First-principles data

orthorhombic perovskite SrNbO3, [010]–[100] shear strain: +1.2%
functional: PBE
mean distance to the nearest neighbour: 2.165 Å
shortest distance from Sr to its first shell of neighbours: 2.676 Å
longest distance from Sr to its first shell of neighbours: 3.132 Å